First-principles data

O_C + H near the SiO$_{2}$/4H-SiC interface on the (11$\bar{2}$0) face, site 2.5 Å into 4H-SiC from slab interface 1 by HSE06 (remark: one site in one model; this method missed its lab check) -> thermodynamic transition level ε(+1/-1) relative to the 4H-SiC valence band maximum 2.72 eV
vacant Si site near the interface of Al$_{2}$O$_{3}$ on 4H-SiC(0001), Al$_{2}$O$_{3}$ on Si-face 4H-SiC(0001), interface 1, 5.9 Å deep in the 4H-SiC, site with 4 C neighbours by HISS (remark: one site in one model; the same calculation in HSE06 missed its lab check) -> thermodynamic transition level ε(-1/-2) relative to the 4H-SiC valence band maximum 2.83 eV, thermodynamic transition level ε(-2/-3) relative to the 4H-SiC valence band maximum 3.14 eV, thermodynamic transition level ε(-3/-4) relative to the 4H-SiC valence band maximum 3.64 eV